compound & space group & system & method & hole eff. mass (directional harmonic avg.) [m₀] \\
\hline
half-Heusler TiPtGe & F-43m & - & LDA & 0.648 \\
orthorhombic KAgO$_2$ & Pmmm, No. 47 & -2% (001) biaxial strain & TASK & 1.826 \\